SrMg6AlIn (P4mm) was studied in r2SCAN+SOC (remark: doubtful: it includes the strain energy of another functional's geometry), where its mixing enthalpy with respect to P4/mmm SrMg6Al2 and P4/mmm SrMg6In2 equals -0.791 meV/atom.